{"formula": "low-density amorphous InGaZnO4 (5.24 g/cm³)", "case": "Ga atom (bonded to 5 O; 3.59 Å from the defect) at an O vacancy (charge +2; the missing O was bonded to 1 In, 1 Ga and 1 Zn; nearest metals Ga at 2.4 Å, In at 2.5 Å, Zn at 2.6 Å, Ga at 2.8 Å and Zn at 3.3 Å)", "xc": "r2SCAN", "remark": "not checked against measurements; a learned potential made the glass; without the cell's charged background, about 0.2 eV higher per unit of positive charge; with the core hole its sign may differ", "initial-state Ga 1s binding-energy shift (relative to its element's mean in the defect-free film) [eV]": 0.00, "initial-state Ga 1s binding-energy shift (relative to the same atom without the defect) [eV]": 0.12}
{"formula": "amorphous oxide of Ga and Zn in the atomic ratio 1:2", "case": "Ga atom (bonded to 4 O; 3.21 Å from the defect) at an O vacancy (charge +2; the missing O was bonded to 1 Ga and 2 Zn; nearest metals Zn at 1.9 Å, Ga at 2.2 Å, Zn at 2.6 Å, Ga at 3.2 Å and Ga at 3.9 Å)", "xc": "r2SCAN", "remark": "not checked against measurements; a learned potential made the glass; includes a lasting rearrangement of the glass; without the cell's charged background, about 0.2 eV higher per unit of positive charge; with the core hole its sign may differ", "initial-state Ga 1s binding-energy shift (relative to its element's mean in the defect-free film) [eV]": 0.22, "initial-state Ga 1s binding-energy shift (relative to the same atom without the defect) [eV]": 0.36}
{"formula": "amorphous In-Ga-Zn oxide (In:Ga:Zn = 3:2:1)", "case": "Ga atom (bonded to 4 O; 3.95 Å from the defect) at interstitial H (charge -1; as a hydroxyl; nearest metals Ga at 2.4 Å, In at 2.8 Å, Zn at 2.9 Å, Zn at 3.0 Å and Ga at 3.6 Å)", "xc": "r2SCAN", "remark": "not checked against measurements; a learned potential made the glass; it may ionize in a larger cell; metals trap two of the electrons, and in HSE06 such forms are almost never as stable as charge +1; includes a lasting rearrangement of the glass; without the cell's charged background, about 0.2 eV higher per unit of positive charge; with the core hole its sign may differ", "initial-state Ga 1s binding-energy shift (relative to its element's mean in the defect-free film) [eV]": -0.14, "initial-state Ga 1s binding-energy shift (relative to the same atom without the defect) [eV]": -0.05}
{"formula": "amorphous In-Ga-Zn-O (In:Ga:Zn = 1:4:1)", "case": "Ga atom (bonded to 4 O; 3.61 Å from the defect) at an O vacancy (charge +2; the missing O was bonded to 1 In and 2 Ga; nearest metals Ga at 2.1 Å, In at 2.1 Å, Ga at 2.6 Å, Ga at 3.0 Å and In at 3.5 Å)", "xc": "r2SCAN", "remark": "not checked against measurements; a learned potential made the glass; without the cell's charged background, about 0.2 eV higher per unit of positive charge; with the core hole its sign may differ", "initial-state Ga 1s binding-energy shift (relative to its element's mean in the defect-free film) [eV]": 0.11, "initial-state Ga 1s binding-energy shift (relative to the same atom without the defect) [eV]": 0.16}